Computed values

ωB97M-V/SMD//B3LYP-D4 gives the Si(SiH₃)₃–Br + HF reaction in water (Si–Br cleavage, cluster model of Si following a halogen etch) (4 additional explicit water molecules, 1 M etchant, associative mechanism) (remark: this method missed its lab check; the change with temperature is unreliable; rough, as its top isn't a saddle) a largest free energy barrier at 80 °C measured from the reactants or any preceding minimum of 39.5 kJ/mol and a log10 of the per-bond transition state theory rate in s⁻¹ at 80 °C in 1 M etchant of 7.0. ωB97M-V/SMD//B3LYP-D4 predicts that the aqueous reaction Si(NHSiH₃)(NH₂)₂-NH₂ + F⁻ + NH₄⁺ (Si–N cleavage, silicon nitride cluster model) (extra explicit H2O: 3, etchant: 1 mol/L, preassociated, mechanism: associative) (remark: this method missed its lab check; the change with temperature is unreliable; ωB97M-V's Si-N barriers are far below those from measured etch rates) has a largest free energy barrier at 80 °C measured from the reactants or any preceding minimum of 45.6 kJ/mol and a per-bond log10 TST rate (rate in s⁻¹) for 1 M preassociated etchant at T = 80 °C of 6.1. ωB97M-V/SMD//B3LYP-D4 gives aqueous germanium–germanium bond oxidation in the Ge(GeH₃)(OH)F–GeH₃ cluster model of Ge with peracetic acid as the oxidant (stepwise oxidative pathway, 1 M etchant, 3 added explicit waters) (remark: this method missed its lab check; the change with temperature is unreliable; B3LYP-D4 and ωB97M-V disagree, so the saddle may be misplaced; probably too high, as this functional overestimates saddles with a long O-O bond; ωB97M-V's barriers for Ge and SiGe are far above those from measured etch rates) a largest free energy barrier at 80 °C measured from the reactants or any preceding minimum of 116.4 kJ/mol and a log10 of the per-bond transition state theory rate in s⁻¹ at 80 °C in 1 M etchant of -4.3. ωB97M-V/SMD//B3LYP-D4 predicts that the aqueous cleavage of the Si-Si bond of SiH(SiH3)(OH)-SiH3 (a cluster model of silicon) by HF2⁻ with NH4⁺ (3 further explicit waters, etchant at 1 mol/L, its parts already together, associative path) (remark: this method missed its lab check; the change with temperature is unreliable) has a largest free energy barrier at 80 °C measured from the reactants or any preceding minimum of 85.5 kJ/mol and a per-bond log10 TST rate (rate in s⁻¹) for 1 M preassociated etchant at T = 80 °C of 0.2.